Computed values

According to harmonic transition-state theory on optB88-vdW//rev-vdW-DF2, the reaction Ta(NH3)F* → TaF* + NH3* on N-terminated ε-TaN(10-11) (remark: the same calculation in rev-vdW-DF2 missed its lab check on barriers; the barrier may be too low, as DFT didn't follow the whole path; the saddle is mainly another motion than the bond's breaking) has a log10 of the forward rate constant in s⁻¹ (200 °C) of 9.0, a log10 of the forward rate constant in s⁻¹ (300 °C) of 9.7, a log10 of the forward rate constant in s⁻¹ (400 °C) of 10.1 and a log10 of the backward rate constant in s⁻¹ (300 °C, per site at unit coverages) of 6.0.
At the r2SCAN-D4//ωB97X-D3(BJ) level, the gas-phase dissociative ionization e⁻ + InH(OMe) → InH + OCH3⁺ (rearranged) + 2 e⁻ (remark: not checked against measurements) shows a thermochemical threshold energy at 0 K of 9.31 eV.
At the r2SCAN+rVV10 on rev-vdW-DF2 geometries level, an ordered monolayer of the alcohol C18H38O (R-OH → RO* + ½ H2, R = octadecyl) on bare Cu(111) surface (3.64 molecules per nm², 1 per cell) (remark: this kind of calculation missed its lab check; such changes were mostly too negative) shows a change in work function on coating of -1.55 eV.
At the DFT (r2SCAN) level, interstitial hydrogen in amorphous indium gallium zinc oxide (In:Ga:Zn = 3:1:2) (168-atom sample no. 5) (remark: a learned potential made the glass; not checked against measurements) shows a mean energy over all O sites, relative to the most stable form found (charge +1) of 0.70 eV and a standard deviation of the energy over all O sites (charge +1) of 0.36 eV.
According to a mean-field microkinetic model on rev-vdW-DF2 (worse than guessing on published processes), plasma-free ALD of Ru on Ru(0001) with cyclopentadienyl(ethyl)ruthenium dicarbonyl pulsed first, O2 second and NH3 third (doses: 10 Pa for 2 s then 100 Pa for 10 s then 100 Pa for 10 s, with 5 s purges) (remark: this model missed its lab check; the model has no sink for the precursor's carbon, so any that stays limits growth; no growth of Ru, with solid C favoured; that may be false, as this functional puts deposition too far uphill) has a net Ru growth per cycle (100 °C) of 0.00 atoms/nm² and a net Ru growth per cycle (200 °C) of 0.00 atoms/nm².
According to hybrid DFT (HSE06), one N atom replacing one O atom in amorphous In-Ga-Zn oxide (In:Ga:Zn atomic ratio 3:2:1) (remark: a learned potential made the glass; not checked against measurements, and a related check on crystals missed; a single hole may be bound too weakly) has a standard deviation over sites of the effective correlation energy U of 0.31 eV.
At the r2SCAN+rVV10 level, single W atom on freestanding monolayer h-BN with one N vacancy (at the transition state for passing through) shows a deformation energy of the sheet of 6.55 eV.
At the LAK on r2SCAN geometries level, an O atom (bonded to 4 Zn; 2.58 Å from the defect) at an O vacancy holding two H (charge 0; as two H on metals; the missing O was bonded to 1 In and 3 Zn; nearest metals Zn at 1.9 Å, Zn at 2.1 Å, Zn at 2.3 Å, In at 2.6 Å and Zn at 3.1 Å) in amorphous In-Ga-Zn oxide (In:Ga:Zn = 1:1:4) (remark: such values missed their lab check; a learned potential made the glass) shows a quadrupole coupling C_Q of ¹⁷O of -2.16 MHz.
According to ωB97M-V/SMD//B3LYP-D4 with 12 explicit outer waters and a learned potential's vibrations, the aqueous conversion of [In(C3H6NO3)(H2O)4]²⁺ (octahedral, singlet, ligand bound by 1 amine N and 1 carboxyl O, protonated at alcohol O) to [In(C3H7NO3)(OH)(H2O)4]²⁺ (octahedral, singlet, ligand bound by 1 carboxyl O, protonated at alcohol O and amine N) (balanced by liquid water; ligand, in any protonation state: L-serinate) (remark: not checked against measurements; unsure by about 10 kJ/mol) has a standard Gibbs energy change at 25 °C of 29.0 kJ/mol.
At the RPBE level, the Σ27 (552)[1-10] symmetric tilt grain boundary in bcc Mo (remark: not checked against measurements) shows a work of separation of 3.64 J/m².
At the hybrid DFT (HSE06) level, Ta on W's site in 2H-WS2 (P63/mmc) (with the pure elements as reservoirs) (remark: a hybrid suits this metal reservoir poorly; not checked against measurements) shows a formation energy with Fermi level in mid gap of -1.55 eV, a most stable charge with Fermi level in mid gap of -1 e, a formation energy with Fermi level at valence band top (charge 0) of -0.89 eV and a formation energy with Fermi level at valence band top (charge -1) of -0.76 eV.
According to PBEsol + a Boltzmann size-effect model, tetragonal BeAu2 (I4/mmm) (averaged over orientations, single crystal with fully diffuse surfaces) (remark: not checked against measurements; its bulk resistivity comes from a calculation that missed its lab check) has a square-wire resistivity at 295 K (5 nm wide) of 23.6 μΩ cm, a square-wire resistivity at 295 K (10 nm wide) of 15.1 μΩ cm, a square-wire resistivity at 295 K (20 nm wide) of 10.8 μΩ cm and a square-wire resistivity at 295 K (50 nm wide) of 8.26 μΩ cm.
At the r2SCAN+rVV10 with HSE06 band edges level, a W interstitial defect in h-BN (remark: a lower state may be missing; spin-orbit coupling matters here, and is left out; less sure for a partly filled d or f shell; a charge may not be stable; an unsure finite-size correction; the host's gap may be too narrow) shows a transition level above valence band (+3/+2) of 0.06 eV and a transition level below conduction band (+3/+2) of 5.45 eV.
At the r2SCAN with semicore states level, a Zn atom (bonded to 5 O at 1.99 to 2.20 Å) in amorphous In-Ga-Zn oxide (In:Ga:Zn = 5:1:3) (defect-free, quenched sample 3) (remark: such values missed their lab check; a learned potential made the glass) shows a quadrupole coupling C_Q of ⁶⁷Zn of 14.2 MHz.
At the r2SCAN+rVV10 level, the reaction PH3(g) → PH2* + H* (dissociative adsorption) at the two atoms of one dimer (bare Si and bare Si) on clean Si(001)-(2×1) surface with a nearby Ga atom in the nearest equivalent top site without a bond to the reaction site (2.36 nm² cell) (remark: this method missed its lab check on barriers) shows a transition-state energy (relative to the separated reactants) of -0.50 eV and a reverse barrier of 1.86 eV.
According to PBEsol on r2SCAN+rVV10 geometries, a β-Ga2O3(-201) slab in vacuum (6 cation layers, bulk space group C2/m) (indexed on a 12.2 × 3.0 × 5.8 Å cell, 2×1 cell, with 2 H2O taken up on each face per 45 Å² cell) (remark: the same calculation in r2SCAN+rVV10 missed its lab check) has a surface energy (mean of both faces, relative to the crystal and free H2O at 0 K) of -0.04 J/m² and an energy change from the bare film (per H2O taken up, negative if favorable) of -1.333 eV.
At the DFT (r2SCAN) level, a Hf atom (bonded to 4 O at 2.02 to 2.34 Å and 1 Ti at 2.87 Å; 2.6 Å into the monoclinic HfO2(001) from the electrode's outer plane) in a stack of monoclinic HfO2(001) sandwiched between TiN(111) electrodes (remark: one small model of the interface) shows a Bader charge of Hf (ground state) of 1.56 e and a gain of electrons on the atom with a core hole (in the bands within about 1 eV of the Fermi level) of 0.44.
At the PBEsol on HSE06 geometries level, the mean line of the regular Si atoms inside the Si in a stack of SiO2 on Si(001) under 1.5% biaxial tension (remark: one small model of the interface; the frozen core made Si's shifts 12% too large in test molecules) shows a standard deviation over atoms of the initial-state Si 2p shift of 0.08 eV.
According to DFT (r2SCAN), the 11 O atoms (those within 4 Å of the defect) at an O vacancy (charge +2; the missing O was bonded to 1 In, 1 Ga and 2 Zn; nearest metals Zn at 2.4 Å, In at 2.5 Å, Zn at 2.7 Å, Zn at 2.9 Å and Ga at 3.0 Å) in amorphous In-Ga-Zn oxide (In:Ga:Zn = 1:1:2) (remark: not checked against measurements; a learned potential made the glass; includes a lasting rearrangement of the glass; without the cell's charged background, about 0.2 eV higher per unit of positive charge) has a mean initial-state O 1s binding-energy shift (relative to the same atoms without the defect) of 0.31 eV.
At the r2SCAN+rVV10 level, one Au atom on free-standing monolayer 1T-HfSe2 with one Se vacancy in the upper face (at the transition state for passing through) (remark: the spin state depends on the k-mesh) shows a Hirshfeld moment of Au of 0.00 μB and a net spin moment of 1 μB.
At the r2SCAN+rVV10 level, single Sn atom on freestanding 1T-PtSe2 monolayer with two Se vacancies at nearest sites on opposite faces (at the transition state for passing through) shows a deformation energy of the sheet of 2.12 eV.
At the ωB97M-V//ωB97X-D3(BJ) level, the gas-phase dissociative ionization e⁻ + ZnEt(NMe2) → Zn(NMe2)⁺ + C2H5 + 2 e⁻ (remark: not checked against measurements) shows a thermochemical threshold energy at 0 K of 10.26 eV.
At the DFT (PBEsol) level, As substituting for Si at the symmetric Σ3 [1-10] tilt grain boundary with (111) boundary plane in fluorite NiSi2 (one solute atom per 0.88 nm²) (remark: not checked against measurements) shows a Rice-Wang change in the work of separation per solute atom (negative if embrittling) (solute at its most stable site on either fracture surface) of -0.07 eV.
At the DFT (PBEsol) level, tetragonal (P42/nmc) HfO2 with Y on 6.25% of the cation sites and compensating vacancies on 1.56% of the O sites (clamped to the polar phase's (001) plane at 0% biaxial strain, in its own lowest orientation, one quasi-random Hf30Y2O63 cell) (remark: not checked against measurements; the tetragonal cell is distorted, and is tetragonal only on average) shows a theoretical band gap (counting any defect levels) of 4.31 eV.
According to r2SCAN+rVV10//rev-vdW-DF2, an adlayer of SiH on W(110) (1.14 nm² cell) has a mean formation energy per adsorbate (14.1 per nm², against SiH4(g) and H2(g)) of -1.20 eV.
According to RPBE, nitrogen interstitial at the Σ5 (210)[001] symmetric tilt GB in RuAl (CsCl structure type) (one solute atom per 1.19 nm²) (remark: not checked against measurements) has a Rice-Wang change in the work of separation per solute atom (negative if embrittling) (solute at its most stable site on either fracture surface) of -1.29 eV.
According to ωB97M-V/C-PCM//B3LYP-D4, NH2O⁻ attack on a SiH2(GeH3)-GeH3 cluster representing SiGe with Si–Ge bond rupture in aqueous medium (3 further explicit waters, etchant at 1 mol/L, associative path) (remark: this method missed its lab check; ωB97M-V's barriers for Ge and SiGe are far above those from measured etch rates) has a Gibbs energy barrier at 25 °C (largest rise from the reactants or any minimum reached first) of 53.3 kJ/mol and a log10 of the Eyring rate per bond in s⁻¹ (25 °C, 1 mol/L of etchant) of 3.4.
According to scalar-relativistic r2SCAN, an isolated pair of neutral Pd and La atoms (lowest electronic state found) has an energy of the next electron configuration found above the lowest (1 Å apart) of 0.09 eV, an energy of the next electron configuration found above the lowest (1.1 Å apart) of 0.42 eV, an energy of the next electron configuration found above the lowest (1.2 Å apart) of 0.52 eV, an energy of the next electron configuration found above the lowest (1.3 Å apart) of 0.49 eV, an energy of the next electron configuration found above the lowest (1.4 Å apart) of 0.40 eV and an energy of the next electron configuration found above the lowest (1.5 Å apart) of 0.28 eV.
At the hybrid DFT (HSE06) level, an N vacancy near the interface, SiO2 on Si3N4 (4.6 Å into the amorphous Si3N4 from interface 1, at a site bonded to 3 Si) (remark: one site in one model) shows a net spin moment (charge state -2) of 1 μB, a shortest distance across the vacancy, Si-Si (charge state -2) of 2.31 Å and a largest Hirshfeld spin of one atom, on Si (charge state -2) of 0.55 μB.
According to LDA on r2SCAN+rVV10 geometries, a freestanding HfO2 membrane with (001) faces and 6 cation layers, derived from the polar oIII polymorph (Pca2_1) (polar axis c, at -1.5% biaxial strain, with 1 × (OH⁻ added on the positive face and H⁺ added on the negative face) per 25 Å² cell) (remark: not checked against measurements; sensitive to the arrangement of H) has a vacuum level at the polarization's positive face minus that at its negative face of -0.34 eV.
According to PBEsol on HSE06 geometries, C on O's site with added H (charge +3; 0.3 Å into the amorphous InGaZnO4 from the interface; nearest its centre are H at 0.5 Å, C at 0.6 Å and O at 1.7 Å) in a stack of amorphous Al2O3/amorphous InGaZnO4 heterostructure (remark: atoms' shifts narrowly missed their lab check; one small model of the interface; includes a wider rearrangement of the stack; atoms move off their sites; a lower structure may be missing) has an initial-state O 1s binding-energy shift caused by the defect (one atom 2.9 Å from the defect's centre) of 0.54 eV, an initial-state Ga 2p binding-energy shift caused by the defect (one atom 2.9 Å from the defect's centre) of 0.96 eV, an initial-state O 1s binding-energy shift caused by the defect (one atom 3.0 Å from the defect's centre) of 0.55 eV, an initial-state O 1s binding-energy shift caused by the defect (one atom 3.1 Å from the defect's centre) of 1.23 eV, an initial-state Ga 2p binding-energy shift caused by the defect (one atom 3.1 Å from the defect's centre) of 0.48 eV and an initial-state Ga 2p binding-energy shift caused by the defect (one atom 3.2 Å from the defect's centre) of 0.93 eV.
At the ωB97M-V//ωB97X-D3(BJ) level, IrF3(NH2)⁺ → F⁺ + IrF2(NH2) in the gas phase (remark: not checked against measurements; a ground state's spin is unsure; spin-contaminated) shows a dissociation energy at 0 K of 10.66 eV.